When LaBiSb [Cmce] is calculated with r2SCAN+rVV10, the field gradient Vzz (La) is 4.99 ×10²¹ V/m², the field gradient's asymmetry (La) is 0.55, the quadrupole coupling size (La) is 24.8 MHz, the highest NQR line (La) is 5.15 MHz, the field gradient Vzz (Bi) is -91.3 ×10²¹ V/m² and the field gradient's asymmetry (Bi) is 0.01.